Computed values

At the HSE06 hybrid DFT level, BaSnF₆ (space group Fm-3m) ((001) biaxial strain, ε = +1.6%) shows a lowest ω_opt(Γ) (< 0 if imaginary) of 39.24 1/cm.